DFT results

Q: What does ωB97M-V//r²SCAN+rVV10 give for the reaction [C2H5S2]* + HfCl4 → Cl* + [C2H5S2]HfCl3 at a full inhibitor layer of 1,2-ethanedithiol (bound by ethanedithiol + OH* → C2H5S2* + H2O; 3.3 per nm²) on amorphous HfO2 surface bearing 6.7 OH groups per nm² (1.19 nm² cell) (remark: not checked against measurements; one patch of a glass that a learned potential made)?
A: The reaction energy (from the separated reactants to the adsorbed products) is -1.43 eV.

Q: What does rev-vdW-DF2//r²SCAN+rVV10 give for the reaction Mo(C6H6)2 → Mo(C6H6)* + C6H6 on TiN(111) ending in a complete oxygen layer at the would-be nitrogen sites, with every third O atom bonded to H (0.93 nm² cell) (remark: not checked against measurements; a structure isn't fully relaxed)?
A: The reaction energy (from the separated reactants to the adsorbed products) is -0.26 eV, the reaction energy (from the separated reactants to the separated products) is 0.16 eV and the desorption energy of the gaseous product is 0.42 eV.

Task: estimate the r²SCAN+rVV10 result for the reaction Ru(dmbd)(CO)2* + H2 → Ru(dmbd)(CO)2(H2) (which leaves the surface) on wurtzite CoO(0001) with 5.7 bridging OH per nm² (a model of cobalt's native oxide), carrying the product of Ru(dmbd)(CO)3 → Ru(dmbd)(CO)2* + CO (1.40 nm² cell) (remark: not checked against measurements; other bonds change too).
Answer: reaction energy (from the separated reactants to the adsorbed products) 0.15 eV, reaction energy (from the separated reactants to the separated products) 1.63 eV and desorption energy of the gaseous product 1.48 eV

Task: estimate the ωB97M-V//r²SCAN+rVV10 result for the reaction C10H23Si* + H2 → C10H24Si + H* at a full inhibitor layer of (dimethylamino)dimethyl(octyl)silane (bound by SiMe2(nOct)(NMe2) + H* → SiC10H23* + C2H7N; 0.7 per nm²) on SiOCH model surface of methylated a-SiO2 (2.8 Si-CH3/nm², 1.4 OH/nm²) (1.45 nm² cell) (remark: r2SCAN+rVV10 missed its lab check on layers' densities and losses; one patch of a glass that a learned potential made; the slab may have a lower form).
Answer: reaction energy (from the separated reactants to the adsorbed products) 0.88 eV, reaction energy (from the separated reactants to the separated products) 1.82 eV and desorption energy of the gaseous product 0.95 eV

Task: estimate the rev-vdW-DF2//r²SCAN+rVV10 result for the reaction [C4H9S]* + W(CO)6 → [C4H9S]W(CO)5* + CO at a full inhibitor layer of butanethiol (bound by BuSH → C4H9S* + ½ H2; 6.1 per nm²), less one molecule per cell, on W (110), bare (1.48 nm² cell) (remark: not checked against measurements; the reference layer relaxed to a lower form).
Answer: reaction energy (from the separated reactants to the separated products) 0.23 eV

Q: What does RPBE//r²SCAN+rVV10 give for the reaction C4H7O2* → C4H7O* + O* at a full inhibitor layer of butanoic acid (bound by nPrCOOH → C4H7O2* + ½ H2; 6.1 per nm²) on Cu (111), bare (1.48 nm² cell) (remark: r2SCAN+rVV10 missed its lab check on layers' densities and losses; the products may lie far above their lowest places)?
A: The reaction energy (to the adsorbed products) is 2.21 eV.

Q: What does optB88-vdW//r²SCAN+rVV10 give for the reaction Ru(tmm)(CO)3 → Ru(tmm)(CO)2* + CO* (Ru(tmm)(CO)3 = tricarbonyl(trimethylenemethane)ruthenium) at a full inhibitor layer of butylamine (bound by BuNH2 → C4H10N* + ½ H2; 2.5 per nm²) on Ru (0001), bare (1.57 nm² cell) (remark: not checked against measurements; the inhibitors move aside, over an unknown barrier)?
A: The reaction energy (from the separated reactants to the adsorbed products) is -2.73 eV.

Q: What does rev-vdW-DF2//r²SCAN+rVV10 give for the reaction MoF6 → MoF5* + F* at a full inhibitor layer of butanal (bound by butanal → C4H7O* + ½ H2; 5.9 per nm²), less one molecule per cell, on Mo (110), bare (1.54 nm² cell) (remark: not checked against measurements; other bonds change too; the inhibitors move aside, over an unknown barrier)?
A: The reaction energy (from the separated reactants to the adsorbed products) is -1.55 eV.

Q: What does optB88-vdW//r²SCAN+rVV10 give for the reaction C2H5S2* + H* → ethanedithiol at a full inhibitor layer of 1,2-ethanedithiol (bound by ethanedithiol + NH2* → C2H5S2* + NH3; 3.4 per nm²) on a-Si3N4 surface bearing 4.3 NH2 groups and 4.3 NH groups per nm² (1.16 nm² cell) (remark: r2SCAN+rVV10 missed its lab check on layers' densities and losses; its edge-sharing tetrahedra may be unusually reactive; one patch of a glass that a learned potential made; the adsorbed product is no minimum; the reference surface relaxed to a lower form; the slab has a lower form)?
A: The reaction energy (to the adsorbed products) is 2.74 eV and the desorption energy of the gaseous product is 0.69 eV.

Q: What does rev-vdW-DF2//r²SCAN+rVV10 give for the reaction O-[C6H11]* + Hf(NMe2)4 → O-Hf(NMe2)3* + [C6H11]NMe2 (Hf(NMe2)4 = tetrakis(dimethylamido)hafnium) at a full inhibitor layer of 3-hexyne (bound by hexyne + H* → C6H11*; 2.7 per nm²), less one molecule per cell, on amorphous MoO3 with 4.1 OH per nm² (a model of molybdenum's native oxide) (1.46 nm² cell) (remark: not checked against measurements; one patch of a glass that a learned potential made)?
A: The reaction energy (from the separated reactants to the adsorbed products) is -1.45 eV and the reaction energy (from the separated reactants to the separated products) is -1.05 eV.